Q: What does r2SCAN give for Mg2Pt3Cu2 (Cmmm)?
A: The ⟨q_Bader⟩(Mg) is 1.61 e, the ⟨q_Bader⟩(Pt) is -1.19 e and the ⟨q_Bader⟩(Cu) is 0.16 e.

Q: What does r2SCAN give for Y2ZrIr4Ge3 (P-4m2)?
A: The ⟨q_Bader⟩(Y) is 1.81 e, the ⟨q_Bader⟩(Zr) is 1.59 e, the ⟨q_Bader⟩(Ir) is -1.35 e and the ⟨q_Bader⟩(Ge) is 0.06 e.

Q: What does r2SCAN give for SrPtAuIn2 (P4/nmm)?
A: The ⟨q_Bader⟩(Sr) is 1.47 e, the ⟨q_Bader⟩(Pt) is -1.45 e, the ⟨q_Bader⟩(Au) is -0.94 e and the ⟨q_Bader⟩(In) is 0.46 e.

Q: What does r2SCAN give for BiInO4 (Cmmm)?
A: The ⟨q_Bader⟩(Bi) is 2.63 e, the ⟨q_Bader⟩(In) is 2.04 e and the ⟨q_Bader⟩(O) is -1.17 e.

Q: What does r2SCAN give for Y3NiIr2In3 (P-62m)?
A: The ⟨q_Bader⟩(Y) is 1.68 e, the ⟨q_Bader⟩(Ni) is -0.92 e, the ⟨q_Bader⟩(Ir) is -1.92 e and the ⟨q_Bader⟩(In) is -0.09 e.

Q: What does r2SCAN+rVV10 give for Ba3Pt2As4 (C2/m)?
A: The ⟨q_Bader⟩(Ba) is 1.32 e, the ⟨q_Bader⟩(Pt) is -0.87 e and the ⟨q_Bader⟩(As) is -0.55 e.

Task: estimate the r2SCAN result for Ti12SnSb3 (Pmmm).
Answer: ⟨q_Bader⟩(Ti) 0.60 e, ⟨q_Bader⟩(Sn) -1.79 e and ⟨q_Bader⟩(Sb) -1.80 e

Task: estimate the r2SCAN result for Pd3In2Ga2 (Immm).
Answer: ⟨q_Bader⟩(Pd) -0.66 e, ⟨q_Bader⟩(In) 0.59 e and ⟨q_Bader⟩(Ga) 0.40 e

Task: estimate the r2SCAN result for Mg2V2O7 (C2/c).
Answer: ⟨q_Bader⟩(Mg) 1.77 e, ⟨q_Bader⟩(V) 2.31 e and ⟨q_Bader⟩(O) -1.17 e

Q: What does r2SCAN give for La3Y3Si4 (Amm2)?
A: The ⟨q_Bader⟩(La) is 0.76 e, the ⟨q_Bader⟩(Y) is 1.46 e and the ⟨q_Bader⟩(Si) is -1.66 e.

Task: estimate the r2SCAN result for Na2PtSe3 (C2/m).
Answer: ⟨q_Bader⟩(Na) 0.84 e, ⟨q_Bader⟩(Pt) 0.25 e and ⟨q_Bader⟩(Se) -0.64 e

Q: What does r2SCAN+rVV10 give for Sr2MgAs2 (Cmc21)?
A: The ⟨q_Bader⟩(Sr) is 1.41 e, the ⟨q_Bader⟩(Mg) is 1.55 e and the ⟨q_Bader⟩(As) is -2.18 e.

Q: What does r2SCAN give for Sr6YRh(BO3)6 (R-3)?
A: The ⟨q_Bader⟩(Sr) is 1.66 e, the ⟨q_Bader⟩(Y) is 2.29 e, the ⟨q_Bader⟩(Rh) is 1.39 e, the ⟨q_Bader⟩(B) is 2.39 e and the ⟨q_Bader⟩(O) is -1.55 e.

Q: What does r2SCAN give for HfTi2C3 (P-3m1)?
A: The ⟨q_Bader⟩(Hf) is 2.01 e, the ⟨q_Bader⟩(Ti) is 1.81 e and the ⟨q_Bader⟩(C) is -1.87 e.

Task: estimate the r2SCAN result for Sc4Mg3Ru (P4/mmm).
Answer: ⟨q_Bader⟩(Sc) 1.06 e, ⟨q_Bader⟩(Mg) -0.51 e and ⟨q_Bader⟩(Ru) -2.70 e

Q: What does r2SCAN give for MoNi15Al4 (P4/mmm)?
A: The ⟨q_Bader⟩(Mo) is 0.79 e, the ⟨q_Bader⟩(Ni) is -0.59 e and the ⟨q_Bader⟩(Al) is 2.02 e.

Q: What does r2SCAN give for Na3Lu(CO3)3 (Ama2)?
A: The ⟨q_Bader⟩(Na) is 0.90 e, the ⟨q_Bader⟩(Lu) is 2.29 e, the ⟨q_Bader⟩(C) is 2.37 e and the ⟨q_Bader⟩(O) is -1.34 e.

Task: estimate the r2SCAN result for MoPd9Au2 (P4/mmm).
Answer: ⟨q_Bader⟩(Mo) 1.11 e, ⟨q_Bader⟩(Pd) -0.08 e and ⟨q_Bader⟩(Au) -0.19 e

Task: estimate the r2SCAN+rVV10 result for Cs2LiLaI6 (P-3m1).
Answer: ⟨q_Bader⟩(Cs) 0.86 e, ⟨q_Bader⟩(Li) 0.90 e, ⟨q_Bader⟩(La) 1.83 e and ⟨q_Bader⟩(I) -0.74 e

Q: What does r2SCAN+rVV10 give for Fr4P2S6 (C2/m)?
A: The ⟨q_Bader⟩(Fr) is 0.83 e, the ⟨q_Bader⟩(P) is 1.39 e and the ⟨q_Bader⟩(S) is -1.02 e.

Task: estimate the r2SCAN+U result for Rb4VF6 (R-3c).
Answer: ⟨q_Bader⟩(Rb) 0.89 e, ⟨q_Bader⟩(V) 1.59 e and ⟨q_Bader⟩(F) -0.86 e

Task: estimate the r2SCAN+U result for Ba5SrLa2Fe4O15 (Cc).
Answer: ⟨q_Bader⟩(Ba) 1.56 e, ⟨q_Bader⟩(Sr) 1.59 e, ⟨q_Bader⟩(La) 2.12 e, ⟨q_Bader⟩(Fe) 1.73 e and ⟨q_Bader⟩(O) -1.37 e

Task: estimate the r2SCAN+U result for TaV2O6 (Amm2).
Answer: ⟨q_Bader⟩(Ta) 3.04 e, ⟨q_Bader⟩(V) 2.12 e and ⟨q_Bader⟩(O) -1.21 e

Task: estimate the r2SCAN+rVV10 result for C7H5Cl2NO (P-1).
Answer: ⟨q_Bader⟩(C) 0.13 e, ⟨q_Bader⟩(H) 0.20 e, ⟨q_Bader⟩(O) -0.76 e, ⟨q_Bader⟩(N) -0.65 e and ⟨q_Bader⟩(Cl) -0.24 e